DFT results

potassium nickel oxide K3NiO2 (P4_2/mnm) by DFT (r2SCAN) -> 300 K effective density of valence-band states NV 2.5e+21 cm⁻³, separation of the two highest valence bands in the VBM spin channel 0.00 eV, magnitude of the VBM offset between spin channels 0.50 eV
zirconium copper germanide Zr4CuGe (I422) by DFT (r2SCAN) -> plasma energy 3.02 eV, root-mean-square Fermi velocity 2.34 ×10⁵ m/s, product of electrical resistivity ρ and carrier mean free path λ 14.5 ×10⁻¹⁶ Ω m², minimum plasma energy ħω_p 2.64 eV, Drude plasma energy (maximum over directions) 3.68 eV, ρ0λ along the best axis 10.9 ×10⁻¹⁶ Ω m²
Y-Ti-Ru compound YTi2Ru3 (P4/mmm) by DFT (r2SCAN) -> dNN(Ti–Ru) 2.63 angstrom, dNN(Y–Ru) 2.93 angstrom
La3CSb (Pm-3m) by r2SCAN+rVV10 -> E_f -0.7 eV/atom
Mg8PtIn2 (Immm) by DFT (r2SCAN) -> absorptive part of the interband relative permittivity at 0.5 eV 70, absorptive part of the interband relative permittivity at 0.75 eV 29, absorptive part of the interband relative permittivity at 1 eV 20, absorptive part of the interband relative permittivity at 1.25 eV 26, absorptive part of the interband relative permittivity at 1.5 eV 46, absorptive part of the interband relative permittivity at 2 eV 34
Sr-Pt-Zn-Ga compound Sr2Pt3Zn4Ga (P-4m2) by DFT (r2SCAN) -> absorptive part of the interband relative permittivity at 0.5 eV 82, absorptive part of the interband relative permittivity at 0.75 eV 55, absorptive part of the interband relative permittivity at 1 eV 36, absorptive part of the interband relative permittivity at 1.25 eV 26, absorptive part of the interband relative permittivity at 1.5 eV 20, absorptive part of the interband relative permittivity at 2 eV 16
barium gold antimonide BaAuSb2 (Cmcm) by r2SCAN+rVV10 -> ρλ figure of merit along the worst transport axis 135 ×10⁻¹⁶ Ω m²
strontium palladium copper antimonide SrPdCuSb2 (P4/nmm) by DFT (r2SCAN) -> Sr 4d PDOS at EF (states/eV/Sr atom) 0.21, Pd 4d PDOS at EF (states/eV/Pd atom) 0.28, Cu 3d PDOS at EF (states/eV/Cu atom) 0.14, Sb 5s PDOS at EF (states/eV/Sb atom) 0.033, Sb 5p PDOS at EF (states/eV/Sb atom) 0.45